Simulation summary

When ordered Sn₀.₂₅Ge₀.₇₅ (Cm, #8) is calculated with PBE+SOC, the near-Fermi-level density of states (DOS, window half-width ≈ 0.4 eV) is 0.099 states/eV per atom.
We ran DFT (PBE) on lithium niobite (P3m1, #156) and found that its near-Fermi-level density of states (DOS, window half-width ≈ 0.4 eV) is 0.270 states/eV per atom.
When the niobium molybdenum telluride NbMo₃Te₈ (Pm, #6) is calculated with PBE+D3(BJ), the near-Fermi-level density of states (DOS, window half-width ≈ 0.4 eV) is 0.348 states/eV per atom.
When the hafnium titanium nitride Hf₃Ti₄N₇ (R3̄m, #166) is calculated with AM05, the near-Fermi-level density of states (DOS, window half-width ≈ 0.4 eV) is 0.373 states/eV per atom.
We ran r2SCAN meta-GGA on WHf₂SiO₈ (P3m1, #156) (pressure: 8 GPa) and found that its near-Fermi-level density of states (DOS, window half-width ≈ 0.4 eV) is 0.348 states/eV per atom.
We ran DFT-LDA on ordered CoGe₀.₂₅Si₀.₇₅ (P2₁, #4) (uniaxially strained by +1.2% along [010]) and found that its near-Fermi-level density of states (DOS, window half-width ≈ 0.4 eV) is 0.597 states/eV per atom.
When the tantalum tungsten titanium nitride TaWTiN₃ (P6̄2m, #189) is calculated with DFT (PBE), the near-Fermi-level density of states (DOS, window half-width ≈ 0.4 eV) is 0.149 states/eV per atom.
We ran rev-vdW-DF2 on the niobium tungsten molybdenum selenide NbW₂MoSe₈ (Pmm2, #25) (-3.6% strain along [001], no Poisson relaxation) (remark: doubtful: the average over energy may be far from the value at the Fermi level itself, and can even change the other way) and found that its near-Fermi-level density of states (DOS, window half-width ≈ 0.4 eV) is 0.283 states/eV per atom.
We ran PBE+D3(BJ) on copper(II) oxide (P6₃/mmc, #194) (pressure: 4.5 GPa) (remark: doubtful) and found that its near-Fermi-level density of states (DOS, window half-width ≈ 0.4 eV) is 0.942 states/eV per atom.
We ran r2SCAN meta-GGA on La3Pt2 (R-3) and found that its near-Fermi-level density of states (DOS, window half-width ≈ 0.4 eV) is 0.911 states/eV per atom.
We ran AM05 on Al4HfZrC5 (R3m) (+0.75% uniaxial strain along [11-20]) and found that its near-Fermi-level density of states (DOS, window half-width ≈ 0.4 eV) is 0.159 states/eV per atom.
We ran DFT (PBE) on the magnesium cadmium cobalt oxide Mg₂CdCo₃O₆ (P3m1, #156) and found that its near-Fermi-level density of states (DOS, window half-width ≈ 0.4 eV) is 0.679 states/eV per atom, its near-E_F spin polarization is -90.99 % and its maximum site-projected spin moment is 2.598 μB.
When intermetallic RhCo (R3̄m, #166) is calculated with DFT-LDA, the near-Fermi-level density of states (DOS, window half-width ≈ 0.4 eV) is 1.512 states/eV per atom and the maximum site-projected spin moment is 1.608 μB.
We ran DFT (PBEsol) on NbO2 (Pa-3) and found that its near-Fermi-level density of states (DOS, window half-width ≈ 0.4 eV) is 0.813 states/eV per atom.
When Au5Ag6Al3 (P3m1) is calculated with DFT (PBEsol), the near-Fermi-level density of states (DOS, window half-width ≈ 0.4 eV) is 0.260 states/eV per atom.
When the iron cobalt nickel boride Fe₅CoNi₂B₈ (Pm, #6) (+2% strain along [100], no Poisson relaxation) is calculated with DFT (PBEsol), the near-Fermi-level density of states (DOS, window half-width ≈ 0.4 eV) is 0.640 states/eV per atom, the near-E_F spin polarization is -47.65 %, the maximum site-projected spin moment is 1.082 μB, the strain energy per atom is 3.569 meV per atom and the uniaxial tensile stress (negative in compression) is 7.410 GPa.
We ran DFT (PBE) on the tantalum chromium nitride TaCrN₂ (P6̄, #174) and found that its near-Fermi-level density of states (DOS, window half-width ≈ 0.4 eV) is 0.452 states/eV per atom, its near-E_F spin polarization is 65.41 % and its maximum site-projected spin moment is 1.706 μB.
We ran DFT (PBEsol) on the titanium vanadium niobium oxide TiV₂NbO₈ (Cmm2, #35) ([001]–[100] shear strain: +4.5%) and found that its near-Fermi-level density of states (DOS, window half-width ≈ 0.4 eV) is 0.381 states/eV per atom, its near-E_F spin polarization is 88.29 % and its maximum site-projected spin moment is 1.426 μB.
We ran r2SCAN meta-GGA on HfTi3Si4 (Pm) (Pm order with 40% unlike pairs) and found that its near-Fermi-level density of states (DOS, window half-width ≈ 0.4 eV) is 0.352 states/eV per atom and its relative energy vs. P21/m ordering is -0.060 meV per atom.
When B₂NSb (Amm2, #38) is calculated with optB88-vdW, the near-Fermi-level density of states (DOS, window half-width ≈ 0.4 eV) is 0.268 states/eV per atom.
We ran DFT (PBE) on ZrTi2NbSi8 (Pm) (-2% uniaxial strain along [100]) and found that its near-Fermi-level density of states (DOS, window half-width ≈ 0.4 eV) is 0.354 states/eV per atom, its strain energy per atom is 3.762 meV per atom and its uniaxial tensile stress (negative in compression) is -4.042 GPa.
We ran optB88-vdW on the iron cobalt nickel silicide Fe₃Co₄Ni₂Si₃ (P3̄m1, #164) and found that its near-Fermi-level density of states (DOS, window half-width ≈ 0.4 eV) is 0.959 states/eV per atom, its near-E_F spin polarization is -52.00 % and its maximum site-projected spin moment is 2.718 μB.
We ran DFT-LDA on Cs₄PF (Pmn2₁, #31) (+3% biaxial strain parallel to (001)) and found that its near-Fermi-level density of states (DOS, window half-width ≈ 0.4 eV) is 0.350 states/eV per atom.
When ordered TiV₂Ta₀.₅Nb₀.₅Si₄ (Amm2, #38) (-2.4% strain along [100], no Poisson relaxation) is calculated with DFT (PBEsol), the near-Fermi-level density of states (DOS, window half-width ≈ 0.4 eV) is 0.616 states/eV per atom, the strain energy per atom is 9.607 meV per atom and the uniaxial tensile stress (negative in compression) is -9.057 GPa.
We ran SCAN on Ta5MoN6 (P-6m2) (+2.4% biaxial strain in the (0001) plane) and found that its near-Fermi-level density of states (DOS, window half-width ≈ 0.4 eV) is 0.155 states/eV per atom.
We ran DFT (PBEsol) on the hafnium zirconium titanium nitride HfZr₂Ti₃N₆ (Cm, #8) (+3% biaxial strain parallel to (001)) and found that its near-Fermi-level density of states (DOS, window half-width ≈ 0.4 eV) is 0.396 states/eV per atom, its strain energy per atom is 32.79 meV per atom and its direction-averaged in-plane stress σ_ip (positive for tension) is 15.81 GPa.
When Hf3Zr4C2N5 (I4mm) (+1.6% biaxial strain in the (001) plane) is calculated with DFT (PBEsol), the near-Fermi-level density of states (DOS, window half-width ≈ 0.4 eV) is 0.269 states/eV per atom, the strain energy per atom is 11.03 meV per atom and the direction-averaged in-plane stress σ_ip (positive for tension) is 9.294 GPa.
When Hf3CN2 (P2/m) (+3% biaxial strain in the (100) plane) is calculated with SCAN, the near-Fermi-level density of states (DOS, window half-width ≈ 0.4 eV) is 0.260 states/eV per atom.
We ran revPBE on the titanium niobium aluminum carbide TiNbAlC (P6̄m2, #187) (ordered, space group P6̄m2, 0% unlike pairs) and found that its near-Fermi-level density of states (DOS, window half-width ≈ 0.4 eV) is 0.367 states/eV per atom.
We ran r2SCAN+D3(BJ) on the niobium tungsten selenide NbWSe₄ (P3̄m1, #164) (-0.8% biaxial strain parallel to (0001)) and found that its near-Fermi-level density of states (DOS, window half-width ≈ 0.4 eV) is 0.377 states/eV per atom, its strain energy per atom is 1.985 meV per atom and its direction-averaged in-plane stress σ_ip (positive for tension) is -1.805 GPa.
When W₃Hf₅Si₆Ge₂ (Pmm2, #25) (uniaxially strained by +2.4% along [010]) is calculated with DFT (PBE), the near-Fermi-level density of states (DOS, window half-width ≈ 0.4 eV) is 0.416 states/eV per atom.
When the ruthenium cobalt nickel silicide RuCo₂NiSi₈ (C2/m, #12) (+2% biaxial strain parallel to (100)) is calculated with r2SCAN meta-GGA, the near-Fermi-level density of states (DOS, window half-width ≈ 0.4 eV) is 0.347 states/eV per atom and the direction-averaged in-plane stress σ_ip (positive for tension) is 6.157 GPa.